Crystal & Symmetry & System & Functional & Remark & Result & lab value \\
\hline
K$_{4}$CaC$_{3}$N$_{6}$ & R$\bar{3}$m & temperature: 300 & Boltzmann equation in the hybrid HSE06 & - & κ$_{l}$,avg (HSE06, T = 300 K) 1.17 W m-1 K-1; lattice contribution to the thermal conductivity at room temperature, minimized over direction (Boltzmann equation, HSE06 hybrid functional) 1.16 W m-1 K-1; lattice thermal conductivity anisotropy ratio κ$_{max}$/κ$_{min}$ at room temperature (BTE, HSE06) 1.00; HSE06-BTE average phonon linewidth normalized by frequency at room temperature 7.34 %; ratio of coherences' conductivity κ$_{C}$ to total lattice thermal conductivity at room temperature (Boltzmann equation, HSE06) 33.67 % & - \\
3R-copper indium oxide & - & temperature: 300 & Boltzmann equation in the hybrid HSE06 & - & κ$_{l}$,avg (HSE06, T = 300 K) 31.9 W m-1 K-1; lattice contribution to the thermal conductivity at room temperature, minimized over direction (Boltzmann equation, HSE06 hybrid functional) 26.83 W m-1 K-1; lattice thermal conductivity anisotropy ratio κ$_{max}$/κ$_{min}$ at room temperature (BTE, HSE06) 1.56; HSE06-BTE average phonon linewidth normalized by frequency at room temperature 1.10 %; ratio of coherences' conductivity κ$_{C}$ to total lattice thermal conductivity at room temperature (Boltzmann equation, HSE06) 0.00 % & - \\
barium indium tantalate & Fm$\bar{3}$m & temperature: 300 & Boltzmann equation in the hybrid HSE06 & - & κ$_{l}$,avg (HSE06, T = 300 K) 5.8 W m-1 K-1; lattice contribution to the thermal conductivity at room temperature, minimized over direction (Boltzmann equation, HSE06 hybrid functional) 5.80 W m-1 K-1; lattice thermal conductivity anisotropy ratio κ$_{max}$/κ$_{min}$ at room temperature (BTE, HSE06) 1.00; HSE06-BTE average phonon linewidth normalized by frequency at room temperature 2.19 %; ratio of coherences' conductivity κ$_{C}$ to total lattice thermal conductivity at room temperature (Boltzmann equation, HSE06) 6.53 % & - \\
Cd$_{4}$CeSr$_{4}$LiAs$_{7}$ & R3m & temperature: 300 & Boltzmann equation in the hybrid HSE06 & - & κ$_{l}$,avg (HSE06, T = 300 K) 2.3 W m-1 K-1; lattice contribution to the thermal conductivity at room temperature, minimized over direction (Boltzmann equation, HSE06 hybrid functional) 1.36 W m-1 K-1; lattice thermal conductivity anisotropy ratio κ$_{max}$/κ$_{min}$ at room temperature (BTE, HSE06) 2.03; HSE06-BTE average phonon linewidth normalized by frequency at room temperature 2.24 %; ratio of coherences' conductivity κ$_{C}$ to total lattice thermal conductivity at room temperature (Boltzmann equation, HSE06) 6.80 % & - \\
Be2Ge5N8 & Pmn21 & temperature: 300 & Boltzmann equation in the hybrid HSE06 & - & κ$_{l}$,avg (HSE06, T = 300 K) 49.8 W m-1 K-1; lattice contribution to the thermal conductivity at room temperature, minimized over direction (Boltzmann equation, HSE06 hybrid functional) 36.41 W m-1 K-1; lattice thermal conductivity anisotropy ratio κ$_{max}$/κ$_{min}$ at room temperature (BTE, HSE06) 1.58; HSE06-BTE average phonon linewidth normalized by frequency at room temperature 0.29 %; ratio of coherences' conductivity κ$_{C}$ to total lattice thermal conductivity at room temperature (Boltzmann equation, HSE06) 0.40 % & - \\
InCdPS & P3m1 & temperature: 300 & Boltzmann equation in the hybrid HSE06 & - & κ$_{l}$,avg (HSE06, T = 300 K) 21.9 W m-1 K-1; lattice contribution to the thermal conductivity at room temperature, minimized over direction (Boltzmann equation, HSE06 hybrid functional) 21.37 W m-1 K-1; lattice thermal conductivity anisotropy ratio κ$_{max}$/κ$_{min}$ at room temperature (BTE, HSE06) 1.03; HSE06-BTE average phonon linewidth normalized by frequency at room temperature 0.59 %; ratio of coherences' conductivity κ$_{C}$ to total lattice thermal conductivity at room temperature (Boltzmann equation, HSE06) 0.10 % & - \\
InGaAl2N4 & P-4m2 & temperature: 300 & Boltzmann equation in the hybrid HSE06 & - & κ$_{l}$,avg (HSE06, T = 300 K) 97.0 W m-1 K-1; lattice contribution to the thermal conductivity at room temperature, minimized over direction (Boltzmann equation, HSE06 hybrid functional) 51.91 W m-1 K-1; lattice thermal conductivity anisotropy ratio κ$_{max}$/κ$_{min}$ at room temperature (BTE, HSE06) 2.31; HSE06-BTE average phonon linewidth normalized by frequency at room temperature 0.30 %; ratio of coherences' conductivity κ$_{C}$ to total lattice thermal conductivity at room temperature (Boltzmann equation, HSE06) 0.00 % & - \\
HfZnN$_{2}$ & P3m1 & temperature: 300 & Boltzmann equation in the hybrid HSE06 & - & κ$_{l}$,avg (HSE06, T = 300 K) 10.0 W m-1 K-1; lattice contribution to the thermal conductivity at room temperature, minimized over direction (Boltzmann equation, HSE06 hybrid functional) 8.76 W m-1 K-1; lattice thermal conductivity anisotropy ratio κ$_{max}$/κ$_{min}$ at room temperature (BTE, HSE06) 1.21; HSE06-BTE average phonon linewidth normalized by frequency at room temperature 2.91 %; ratio of coherences' conductivity κ$_{C}$ to total lattice thermal conductivity at room temperature (Boltzmann equation, HSE06) 2.10 % & - \\
NbTaNa$_{2}$O$_{4}$ & P$\bar{6}$m2 & temperature: 300 & Boltzmann equation in the hybrid HSE06 & - & κ$_{l}$,avg (HSE06, T = 300 K) 31.6 W m-1 K-1; HSE06-BTE average phonon linewidth normalized by frequency at room temperature 0.98 %; ratio of coherences' conductivity κ$_{C}$ to total lattice thermal conductivity at room temperature (Boltzmann equation, HSE06) 0.49 % & - \\
RhCrF$_{6}$ & P312 & temperature: 300 & Boltzmann equation in the hybrid HSE06 & without scattering by spins & κ$_{l}$,avg (HSE06, T = 300 K) 17.5 W m-1 K-1; lattice contribution to the thermal conductivity at room temperature, minimized over direction (Boltzmann equation, HSE06 hybrid functional) 15.10 W m-1 K-1; lattice thermal conductivity anisotropy ratio κ$_{max}$/κ$_{min}$ at room temperature (BTE, HSE06) 1.47 & - \\
AgCu$_{3}$P$_{8}$ & P2$_{1}$ & temperature: 300 & Boltzmann equation in the hybrid HSE06 & - & κ$_{l}$,avg (HSE06, T = 300 K) 1.09 W m-1 K-1; lattice contribution to the thermal conductivity at room temperature, minimized over direction (Boltzmann equation, HSE06 hybrid functional) 0.68 W m-1 K-1; lattice thermal conductivity anisotropy ratio κ$_{max}$/κ$_{min}$ at room temperature (BTE, HSE06) 2.18; HSE06 average phonon linewidth-to-frequency ratio at room temperature 3.1 %; ratio of coherences' conductivity κ$_{C}$ to total lattice thermal conductivity at room temperature (Boltzmann equation, HSE06) 18.75 % & - \\
Sn$_{2}$ZrO$_{6}$ & P4$_{2}$/mnm & temperature: 300 & Boltzmann equation in the hybrid HSE06 & - & κ$_{l}$,avg (HSE06, T = 300 K) 26.3 W m-1 K-1; lattice contribution to the thermal conductivity at room temperature, minimized over direction (Boltzmann equation, HSE06 hybrid functional) 24.00 W m-1 K-1; lattice thermal conductivity anisotropy ratio κ$_{max}$/κ$_{min}$ at room temperature (BTE, HSE06) 1.29; HSE06-BTE average phonon linewidth normalized by frequency at room temperature 1.10 %; ratio of coherences' conductivity κ$_{C}$ to total lattice thermal conductivity at room temperature (Boltzmann equation, HSE06) 2.00 % & - \\
IrMgBa$_{2}$O$_{6}$ & Fm$\bar{3}$m & temperature: 300 & Boltzmann equation in the hybrid HSE06 & without scattering by spins & κ$_{l}$,avg (HSE06, T = 300 K) 7.6 W m-1 K-1; lattice contribution to the thermal conductivity at room temperature, minimized over direction (Boltzmann equation, HSE06 hybrid functional) 7.58 W m-1 K-1; lattice thermal conductivity anisotropy ratio κ$_{max}$/κ$_{min}$ at room temperature (BTE, HSE06) 1.00 & - \\
YLF & I4$_{1}$/amd & temperature: 300 & Boltzmann equation in the hybrid HSE06 & - & κ$_{l}$,avg (HSE06, T = 300 K) 4.6 W m-1 K-1; lattice contribution to the thermal conductivity at room temperature, minimized over direction (Boltzmann equation, HSE06 hybrid functional) 4.00 W m-1 K-1; lattice thermal conductivity anisotropy ratio κ$_{max}$/κ$_{min}$ at room temperature (BTE, HSE06) 1.22; HSE06-BTE average phonon linewidth normalized by frequency at room temperature 3.70 %; ratio of coherences' conductivity κ$_{C}$ to total lattice thermal conductivity at room temperature (Boltzmann equation, HSE06) 12.00 % & LiYF4 (I41/a): thermal conductivity = 6 W/(m K) (laser rod material) \\